Calculated properties

Calculations on Ca₂Ni₃O₈ in C2/m, monoclinic with AMSET without the carriers' screening of phonons (r²SCAN's bands fitted to HSE06's, with spin-orbit coupling) yield a hole mobility at 600 K (AMSET) of 2 cm² V⁻¹ s⁻¹, a p-type PF_max (AMSET, 600 K) of 3.5 μW/(cm K²), an AMSET thermopower at 600 K for 10¹⁹ cm⁻³ hole doping of 529 uV/K, a dimensionless figure of merit at 600 K, optimized over hole concentration, for an assumed phonon thermal conductivity of 0.19, a second-best-axis μp at 600 K computed with AMSET of 3 cm² V⁻¹ s⁻¹ and a polar optical phonon scattering rate of holes in the pure crystal at 600 K of 224.0 per ps.
With r²SCAN, we obtain for Zr₈Sn₄CN₃ in P-3m1, trigonal a formation energy per atom of -1.13 eV/atom.
Calculations on a (310) slab of AlZr₃N₄ in Pm-3m, cubic with r²SCAN yield a surface energy γ of 1.39 J m-2.
With Boltzmann equation in r²SCAN, with Ge's mass set to 160, we obtain for monoclinic copper germanium sulfide (temperature: 300, mass of: Ge, mass: 160.0) an average lattice thermal conductivity at 300 K (BTE, r2SCAN) with the atomic mass of one element changed of 7.32 W m⁻¹ K⁻¹, a lattice thermal conductivity along the most conductive direction at 300 K (BTE, r2SCAN, atomic mass of one element changed) of 7.94 W m⁻¹ K⁻¹, a lattice thermal conductivity along the least conductive direction at 300 K (BTE, r2SCAN, one element's atomic mass modified) of 6.84 W m⁻¹ K⁻¹, a r2SCAN-BTE phonon thermal conductivity anisotropy factor (highest/lowest direction) at 300 K after changing the atomic mass of one element of 1.16, a mean phonon thermal conductivity of the isotopically pure crystal at 300 K from the Boltzmann transport equation in r2SCAN, with the mass of one element altered of 7.44 W m⁻¹ K⁻¹ and an average frequency-normalised phonon broadening at 300 K from Boltzmann transport in r2SCAN with a modified mass for one element of 1.88 %.
With r²SCANh, we obtain for Cu₂HgSiTeS₃ in Cm, monoclinic a calculated band gap of 1.14 eV.
Calculations on Sr3Cu2Si3 in Cmcm with isotropic Eliashberg theory in r²SCAN yield a Tc (isotropic Migdal–Eliashberg) of 0.4 K.
With PBEsol, we obtain for a (10-10) slab of Hf₃O in R-3c, rhombohedral a surface energy γ of 2.18 J m-2.
As measured, Sb2S3 (Pnma) has a smallest direct gap of 1.72 eV (single crystal, direct, optical absorption) and a density of 4.64 g/cm³ (orthorhombic). Calculations on antimony sulfide (Sb₂S₃) in Pnma, orthorhombic with HSE06+D3 yield a calculated smallest direct gap of 1.68 eV, a ρ_calc of 4.91 g/cm³ and a ΔE vs. competing phases of -82 meV/atom.
Calculations on Cs₃Nb₂Cl₉ in P6₃/mmc, hexagonal with r²SCAN+rVV10 yield a total magnetic moment per atom of 0.00 μB/atom.
Calculations on scheelite-type BaWO4 in I41/a with phonons at Γ and the response to a field (r²SCAN+U) yield an AMSET input static dielectric constant ε0 of 8.7 and an effective polar optical phonon energy ħω_po of 35 meV.
Calculations on a (221) slab of Li₆Au in Cmcm, orthorhombic with PBEsol yield an E_vac − EF of 3.05 eV.
With HSE06, we obtain for Ca5Bi6O8Cl12 in Immm a calculated band gap of 4.18 eV.
Calculations on Sc₄Pt₂In₅ in Pbam, orthorhombic with r²SCAN, with independent particles yield an Im(ñ) of the film at 365 nm of 2.79 and an index of refraction of the film at 365 nm of 2.25.
Calculations on ScNi₂Si₃ in I4/mmm, tetragonal with r²SCAN (remark: the magnetic order is undecided) yield a total magnetic moment per atom of 0.06 μB/atom.
With r²SCAN, we obtain for Ca₅CdO₆ in C2/m, monoclinic a G of 75 GPa and a Young's modulus (Y) of 186 GPa.
In the lab, CdTe (F-43m) shows an electronic permittivity of 7.2 (zincblende, 300 K). Calculations on cadmium telluride (CdTe) with r²SCAN yield an optical dielectric constant calculated with r2SCAN of 7.52.